Computed values

compound, space group, system, theory, remark, result
orthorhombic Ni3Sr2(110) surface, #64, 4.5 Å film, LDA, -, density of electronic states g(E) within roughly 0.4 eV on either side of the Fermi level 1.329 states/eV per atom
PdAl, P213, -, OFR2, -, density of electronic states g(E) within roughly 0.4 eV on either side of the Fermi level 0.274 states/eV per atom
triclinic CuMg7Si4, #2, close pair, r2SCAN, -, density of electronic states g(E) within roughly 0.4 eV on either side of the Fermi level 0.245 states/eV per atom; energy of the pair relative to the two isolated defects -0.106 eV
Sc12ZnIn3, P4/mmm, "Mg substituting for In (site 2 of 2), 1 in 6", r2SCAN, -, density of electronic states g(E) within roughly 0.4 eV on either side of the Fermi level 1.370 states/eV per atom
TiMo2Si2C5, R3m, -, MS0, -, density of electronic states g(E) within roughly 0.4 eV on either side of the Fermi level 0.365 states/eV per atom
monoclinic Sn3Ge2Si7, #8, -, PBEsol, -, density of electronic states g(E) within roughly 0.4 eV on either side of the Fermi level 0.130 states/eV per atom
NbTi3Si3Ge, Pm, -, SG4, -, density of electronic states g(E) within roughly 0.4 eV on either side of the Fermi level 0.595 states/eV per atom
monoclinic AgRhTe4, #10, -, optPBE-vdW, -, density of electronic states g(E) within roughly 0.4 eV on either side of the Fermi level 0.383 states/eV per atom
SrCa2MgAu4, R-3m, "Cu substituting for Mg, 1 in 4", HSE06, -, density of electronic states g(E) within roughly 0.4 eV on either side of the Fermi level 0.408 states/eV per atom
Au4Cu5, I4/mmm, "Pt substituting for Cu (next to 6 Au and 6 Cu), 1 in 15", PBEsol, -, density of electronic states g(E) within roughly 0.4 eV on either side of the Fermi level 0.290 states/eV per atom
monoclinic Nb3TaP4, #8, "substitutional tungsten impurity at the tantalum site (site 2 of 2), 1 in 4", HSE12s, -, density of electronic states g(E) within roughly 0.4 eV on either side of the Fermi level 0.224 states/eV per atom
tetragonal ZnCa4Ba, #123, -, r2SCAN+SOC, -, density of electronic states g(E) within roughly 0.4 eV on either side of the Fermi level 1.077 states/eV per atom
O3-TiNaS2, #166, -, TASK, -, density of electronic states g(E) within roughly 0.4 eV on either side of the Fermi level 0.576 states/eV per atom
tetragonal PdSc2Mg2, #139, "neutral magnesium-on-palladium antisite defect, 25-atom cell", PBEsol, "doubtful: the average over energy may be far from the value at the Fermi level itself, and can even change the other way", density of electronic states g(E) within roughly 0.4 eV on either side of the Fermi level 0.851 states/eV per atom
monoclinic Au3Mg4Ge, #12, -, r2SCAN, -, density of electronic states g(E) within roughly 0.4 eV on either side of the Fermi level 0.265 states/eV per atom
tetragonal Al2Zn2Mg, #139, "substitutional nickel impurity at the zinc site, 1 in 10", AM05, -, density of electronic states g(E) within roughly 0.4 eV on either side of the Fermi level 0.356 states/eV per atom
orthorhombic Zn2AuMg5, #69, "neutral vacant magnesium site (6-fold site), 32-atom cell", r2SCAN, -, density of electronic states g(E) within roughly 0.4 eV on either side of the Fermi level 0.303 states/eV per atom
Y3UBi4, Pm-3m, -, LDA, -, density of electronic states g(E) within roughly 0.4 eV on either side of the Fermi level 1.143 states/eV per atom; degree of spin polarisation around EF 78.54 %; Voigt–Reuss–Hill shear modulus 34.74 GPa; Young's modulus (Voigt–Reuss–Hill average) 88.85 GPa; maximum site-projected spin moment 2.283 Bohr magnetons; enthalpy of mixing ΔH_mix from the Fm-3m end members UBi and YBi 12.23 meV per atom
tetragonal Ga2NiRhSr, #119, "neutral carbon at an interstitial site, 25-atom cell", r2SCAN, -, density of electronic states g(E) within roughly 0.4 eV on either side of the Fermi level 0.438 states/eV per atom
monoclinic GeBiTe3, #11, -, HSE06, -, density of electronic states g(E) within roughly 0.4 eV on either side of the Fermi level 0.423 states/eV per atom
hexagonal Mg4Ca3, #176, "neutral vacant calcium site, 28-atom cell", MS0, -, density of electronic states g(E) within roughly 0.4 eV on either side of the Fermi level 0.707 states/eV per atom
CaZn3Al, I4mm, "In substituting for Zn (4-fold site), 1 in 15", r2SCAN+rVV10, -, density of electronic states g(E) within roughly 0.4 eV on either side of the Fermi level 0.377 states/eV per atom
hexagonal Zn3Mg4, #176, -, optB88-vdW, -, density of electronic states g(E) within roughly 0.4 eV on either side of the Fermi level 0.306 states/eV per atom
orthorhombic PtIr5Mo2, #38, -, PBEsol, -, density of electronic states g(E) within roughly 0.4 eV on either side of the Fermi level 0.762 states/eV per atom; enthalpy of mixing ΔH_mix from the P63/mmc end members MoIr3 and MoPt3 28.60 meV per atom
C15 Co2Ti, #227, "substitutional barium impurity at the titanium site, 1 in 8", r2SCAN+SOC, -, density of electronic states g(E) within roughly 0.4 eV on either side of the Fermi level 1.296 states/eV per atom
monoclinic PdTa2S6, #12, "substitutional vanadium impurity at the tantalum site, 25% V", r2SCAN+SOC, -, density of electronic states g(E) within roughly 0.4 eV on either side of the Fermi level 0.142 states/eV per atom
trigonal Al2GaN2As, #156, -, r2SCAN, -, density of electronic states g(E) within roughly 0.4 eV on either side of the Fermi level 0.104 states/eV per atom
tetragonal AlAu14Mg, #123, -, GAM, -, density of electronic states g(E) within roughly 0.4 eV on either side of the Fermi level 0.317 states/eV per atom
Ru2CoNiAl4, P4/mmm, -, HSE12s, -, density of electronic states g(E) within roughly 0.4 eV on either side of the Fermi level 0.184 states/eV per atom
La2CoGe2, C2/m, -, r2SCAN, -, density of electronic states g(E) within roughly 0.4 eV on either side of the Fermi level 0.747 states/eV per atom
rhombohedral GaInAg2Ca4, #166, -, HSE06, -, density of electronic states g(E) within roughly 0.4 eV on either side of the Fermi level 0.521 states/eV per atom
orthorhombic Al6Mn, #63, "substitutional chromium impurity at the manganese site, 1 in 4", PBEsol, -, density of electronic states g(E) within roughly 0.4 eV on either side of the Fermi level 0.405 states/eV per atom